Calculated properties

## splitting of the Si-H bond of the SiGe model compound SiH2(GeH3)-H by the F⁻ anion in water, with 3 extra explicit water molecules and 1 M etchant, via an associative route
ωB97M-V/SMD//B3LYP-D4 results
remark: this method missed its lab check
in vacuo electronic energy contribution to the free energy of activation at 25 °C: 6.6 kJ/mol
solvation part of ΔG_act (continuum model, T = 25 °C): 56.4 kJ/mol
ΔZPE term of the free-energy barrier ΔG‡ at 25 °C: 0.5 kJ/mol
thermal enthalpy contribution to the Gibbs free energy of activation at 25 °C: -2.1 kJ/mol
−TΔS‡ at 25 °C: 54.4 kJ/mol